Calculated properties

We ran r²SCAN+rVV10 on the etch step SF4(g) → F (on 1 Ge) + SF3 (on 1 Ge) (SF4 breaking its S-F bond) on bare Ge(111), with adatoms and rest atoms (2×2) (1.66 nm² cell) and found that its scissile F–S bond length in the transition structure is 1.88 Å.